Ti4VC2N3 (R3m)
functional: DFT-r2SCAN
heat of formation: -1.49 eV atom⁻¹